DFT-r2SCAN run on Ba6NiAu2 (Pnnm) finished: cell volume per atom = 47.0 Å3/atom
DFT-r2SCAN run on YAgAu (I4mm) finished: real relative permittivity (n² − k²) at 633 nm = 0.77, imaginary permittivity ε″ at 633 nm = 21